monoclinic Cs1 Pd1 Te1 [C2/m], neutral V_Cs, simulation box of 36 atoms / HSE / density of states within about 0.4 eV of the Fermi level: 0.266 states/eV per atom
MgCd2S3 [Cmc21], (010) surface, 3.5 Å film / HSE / ionization energy: 6.60 eV
monoclinic Fe5 Sn1 [C2/m] / HSE / density of states within about 0.2 eV of the Fermi level: 0.348 states/eV per atom / spin polarisation near the Fermi level: -35.50 % / largest spin moment on one atom: 3.049 μB
La6CuAuAl6Si4 [P-62m] / PET-OMat-S (machine-learned potential) / elastic constant C44: 59.91 GPa / highest zone-centre vibration of the computed cell: 281.5 cm⁻¹ / energy of mixing from La3CuAl3Si2 and La3AuAl3Si2 in the P-62m structure: -1.040 meV/atom / Poisson's ratio (Hill average): 0.280 / longitudinal speed of sound in a polycrystal: 4.639 km/s / transverse speed of sound in a polycrystal: 2.563 km/s
La2Zn4Ge2CN [C2/m] / PET-OMAD-S (machine-learned potential) / transverse speed of sound in a polycrystal: 2.358 km/s / elastic Debye temperature: 306.6 K
monoclinic Co16 Fe1 Mo1 [C2/m] / BEEF-vdW (remark: doubtful) / density of states within about 0.4 eV of the Fermi level: 1.188 states/eV per atom / spin polarisation near the Fermi level: -53.75 % / largest spin moment on one atom: 2.609 μB
D03 Fe₃Ga, Mn_Ga, site fraction 1/8 / DFT-LDA / density of states within about 0.4 eV of the Fermi level: 1.159 states/eV per atom / spin polarisation near the Fermi level: -14.50 % / net spin moment of the cell: 49.76 μB / largest spin moment on one atom: 2.391 μB
Mg2CuAs2O8 [P-1], (001) surface, 18.6 Å film / HSE / largest spin moment on one atom: 0.769 μB
tetragonal Co1 Mn2 Zn1(110) [P4mm], d_slab = 8.0 Å / HISS / density of states within about 0.2 eV of the Fermi level: 0.301 states/eV per atom / spin polarisation near the Fermi level: -22.30 % / largest spin moment on one atom: 4.223 μB
orthorhombic Al5 Co1 Sc3 [Amm2], Ni_Co, site fraction 1/4 / HSE / substitution energy: -1.00 eV
KCrO2 [C2/m], Sn substituting for Cr, 1 in 8 / r²SCAN / largest spin moment on one atom: 2.884 μB
monoclinic Pd5 Pt1(100) [C2/m], d_slab = 6.7 Å / HSE (remark: doubtful: it includes the strain energy of another functional's geometry) / surface energy: 1.40 J/m2
tetragonal Mg5 Pt3(101) [I4/mcm], d_slab = 9.4 Å / r²SCAN / work function: 3.67 eV
SnSeTe [C2/m] / r²SCAN / density of states within about 0.2 eV of the Fermi level: 0.363 states/eV per atom
monoclinic Ge1 In2 Sn1 Te4 [P2/m] / LDA (VWN) / density of states within about 0.4 eV of the Fermi level: 0.424 states/eV per atom
orthorhombic Bi1 Ca2 Cd1 Sb1(100) [Cmc2₁], d_slab = 9.3 Å / r²SCAN / ionization energy: 4.10 eV
orthorhombic Bi1 O8 Sb1 Sc2 [Cmmm] / r²SCAN / volume: 12.4 Å³/atom
cubic neptunium monoxide [Fm-3m] / LDA+U (remark: doubtful) / density of states within about 0.4 eV of the Fermi level: 0.785 states/eV per atom / spin polarisation near the Fermi level: 45.21 %
Ti3In [Pmmn], (100) surface, 11.8 Å film / MS-PBEl / work function: 4.20 eV
monoclinic Cu2 S1 Se3 V1 [Cm] / HSE06+D3(BJ) / density of states within about 0.4 eV of the Fermi level: 0.439 states/eV per atom
tetragonal Ni1 Zn3 Zr4(110) [P4/mmm], d_slab = 11.5 Å / r²SCAN / work function: 4.05 eV
tetragonal Al2 Mn1 Pt3 [P4/mmm], Ni_Pt (next to 8 Al and 4 Pt), site fraction 1/12 / GGA-PBEsol / density of states within about 0.4 eV of the Fermi level: 0.345 states/eV per atom / net spin moment of the cell: 0.000 μB / largest spin moment on one atom: 3.704 μB
trigonal Bi2 Pd1 Zr6 [P31m], Sn_Bi, site fraction 1/6 / GGA-PBEsol / density of states within about 0.4 eV of the Fermi level: 0.802 states/eV per atom
tetragonal Co2 Fe1 Pt1 [P4/mmm], neutral Co_Fe, simulation box of 32 atoms / r2SCAN+rVV10 / density of states within about 0.4 eV of the Fermi level: 0.709 states/eV per atom / spin polarisation near the Fermi level: -66.20 % / net spin moment of the cell: 56.59 μB / largest spin moment on one atom: 3.172 μB
YZr2Zn9 [C2/m], Sc substituting for Zr, 1 in 6 / HSE / substitution energy: -0.09 eV
cubic Pd1 Rh1 Y2(110) [Fm-3m], d_slab = 9.7 Å / r²SCAN / work function: 3.40 eV
monoclinic ordered Cd₀.₇₅Zn₀.₂₅Te [Pm], Hg_Cd (site 1 of 3), site fraction 1/12 / PET-OMat-S+D3(BJ) (machine-learned potential) / substitution energy: 0.56 eV
cubic Ag1 Au1 In1 Y1(110) [F-43m], d_slab = 9.7 Å / HSE / work function: 3.80 eV
Cu2SnSSe2 [Cmc21] / HISS / theoretical band gap: 0.82 eV
tetragonal As1 Ba1 Sc1 [P4/nmm] / GGA-PBEsol / energy of formation: -0.96 eV/atom
In3P2As [Pm], neutral In interstitial, 24-atom cell / r²SCAN (remark: doubtful: the cell, or its vacuum, may be too small for this result) / largest shift of a host atom: 0.299 Å
monoclinic F3 Ge1 K1(010) [P2₁/m], d_slab = 11.2 Å / r2SCAN+SOC / electron affinity: 1.49 eV